Simulation summary

compound  space group  functional  mean distance from Co to its 11 nearest neighbours [Å]
Sc<sub>2</sub>Co<sub>2</sub>RhSn<sub>2</sub>  Cm, monoclinic  r2SCAN meta-GGA  2.777